First-principles data

Calculations on rhombohedral HgK2GeBr6 [#146] with r2SCAN+rVV10 yield a ΔE(VB1–VB2) of 1.17 eV.

With r2SCAN+rVV10, we obtain for monoclinic PaSrTl2Br8 [#10] a minimum Pa–Br interatomic distance of 2.75 Å, a minimum Sr–Br interatomic distance of 2.97 Å and a minimum Tl–Br interatomic distance of 3.10 Å.

With r2SCAN+rVV10, we obtain for HgSn2Br4 [Cc] a calculated E_gap of 1.70 eV.

With r²SCAN, we obtain for tetragonal IrYSi3 [#107] a partial DOS of Y 4d states at EF per eV and Y atom of 0.23, a partial DOS of Ir 5d states at EF per eV and Ir atom of 0.22 and a partial DOS of Si 3p states at EF per eV and Si atom of 0.18.

With r2SCAN+rVV10, we obtain for rhombohedral Ce3CaRb4S8 [#166] a DOS at EF of 0.88 per eV per atom.

With r²SCAN, we obtain for monoclinic AlNi6La2Si [#12] a per-atom electron population of the occupied La(5d) states of 2.2, a centroid of the occupied La 5d PDOS (EF = 0) of -2.64 eV, a per-atom electron population of the occupied La(4f) states of 0.2, a centroid of the occupied La 4f PDOS (EF = 0) of -1.81 eV, a per-atom electron population of the occupied Ni(3d) states of 8.9 and a centroid of the occupied Ni 3d PDOS (EF = 0) of -2.03 eV.

With r²SCAN, we obtain for Sc10Sn3Te3 [P-62m] an average Bader charge of Sc of 1.25 e, an average Bader charge of Sn of -2.29 e and an average Bader charge of Te of -1.86 e.

With r²SCAN, we obtain for Y3Mg3Ag2Ga [P-62m] a minimum Mg–Ga interatomic distance of 2.78 Å, a minimum Mg–Ag interatomic distance of 2.95 Å and a minimum Y–Ag interatomic distance of 3.11 Å.

Calculations on orthorhombic GaScTe3 [#62] with HSE06 yield a calculated E_gap of 1.31 eV.

Calculations on YRh4Al3 [R-3m] with r²SCAN yield a per-atom electron population of the occupied Y(4d) states of 2.1, a centroid of the occupied Y 4d PDOS (EF = 0) of -3.28 eV, a per-atom electron population of the occupied Rh(4d) states of 8.5, a centroid of the occupied Rh 4d PDOS (EF = 0) of -3.01 eV, a per-atom electron population of the occupied Al(3p) states of 2.0 and a centroid of the occupied Al 3p PDOS (EF = 0) of -4.02 eV.

Calculations on hexagonal Fe3HfGe2 [#194] with r²SCAN yield a per-atom electron population of the occupied Ge(4p) states of 3.2 and a centroid of the occupied Ge 4p PDOS (EF = 0) of -4.04 eV.

Calculations on tetragonal InPd5P [#123] with r²SCAN (remark: metallic, and in good metals electrons carry most of the heat) yield an electronic part of the thermal conductivity at 300 K derived from the electrical resistivity via the W–F law of 58 W m-1 K-1, a K/G of 2.86, a P-wave velocity VP of 4.92 km/s, a transverse elastic wave velocity vt of 2.40 km/s, a Debye-averaged speed of sound of 2.70 km/s, a ΘD of 322 K and a minimum lattice thermal conductivity κ_min of 0.87 W m-1 K-1.

With r2SCAN+rVV10 shifted to the HSE06 gap, we obtain for KAgIBr6 [P1] a refractive index n at 34° from [010] (λ = 589 nm) of 1.28, a refractive index for 589 nm light polarised at an angle of 28° to the a-axis of 1.72 and a refractive index n for 589 nm light polarised at 17° to the c axis of 3.12.

With r2SCAN+U, we obtain for Co2ScSnO6 [R3] an energy above the convex hull of 65 meV per atom, a crystal density of 5.85 g/cc and a formation energy per atom including spin-orbit coupling of -2.091 eV per atom.

With r²SCAN, we obtain for monoclinic Sn6Au2Co [#14] a per-atom electron population of the occupied Sn(5p) states of 2.5 and a centroid of the occupied Sn 5p PDOS (EF = 0) of -3.52 eV.

Calculations on NiC2N4H2 [Pnnm] with r²SCAN yield a per-atom electron population of the occupied H(1s) states of 0.5 and a DOS-weighted average of E − E_VBM over occupied H 1s states of -8.97 eV.

With HSE06, we obtain for monoclinic CrCdF5 [#15] a calculated lowest direct bandgap of 5.17 eV.

With r²SCAN, we obtain for orthorhombic ZnFe6P4 [#38] a modulus of rigidity of 72.2 GPa, an E of 181 GPa, a Poisson coefficient of 0.25, a crystal density of 6.71 g/cc, a B of 119 GPa and a universal elastic anisotropy (AU) of 0.30.

Calculations on La3Cu2Ga4 [C2/m] with r²SCAN yield a per-atom electron population of the occupied La(5d) states of 2.1, a centroid of the occupied La 5d PDOS (EF = 0) of -2.01 eV, a per-atom electron population of the occupied La(4f) states of 0.1, a centroid of the occupied La 4f PDOS (EF = 0) of -1.28 eV, a per-atom electron population of the occupied Cu(3d) states of 9.7 and a centroid of the occupied Cu 3d PDOS (EF = 0) of -2.95 eV.

Calculations on monoclinic RhFeF [#10] with r²SCAN yield an average Bader charge of Fe of 1.03 e, an average Bader charge of Rh of -0.25 e and an average Bader charge of F of -0.78 e.

With r²SCAN, we obtain for orthorhombic FeHfGe [#62] a Bader volume averaged over Hf sites of 14.2 Å3, a Bader volume averaged over Fe sites of 13.6 Å3 and a Bader volume averaged over Ge sites of 19.4 Å3.

Calculations on Pt2CuIn [I4/mmm] with r²SCAN yield a V/N of 15.4 Å^3/atom.

With r²SCAN, we obtain for La2Mg3Pd2Al [Cm] a formation energy per atom of -0.60 eV per atom.

Calculations on Ti3Te2 [I4/mmm] with r2SCAN+rVV10 yield an interband imaginary permittivity ε″ at 0.5 eV of 21, an interband imaginary permittivity ε″ at 0.75 eV of 23, an interband imaginary permittivity ε″ at 1 eV of 15, an interband imaginary permittivity ε″ at 1.25 eV of 19, an interband imaginary permittivity ε″ at 1.5 eV of 13 and an interband imaginary permittivity ε″ at 2 eV of 17.